We ran rev-vdW-DF2 on CH2OH adsorbed on Rh(211) precovered with 5.6 Cl per nm² (1.07 nm² cell) and found that its shortest C–Rh bond length between adsorbate and surface is 2.08 Å, its shortest O–Rh bond length between adsorbate and surface is 2.20 Å, its length of the C–H bond in the adsorbed state is 1.10 Å, its length of the C–O bond in the adsorbed state is 1.44 Å and its length of the O–H bond in the adsorbed state is 1.00 Å.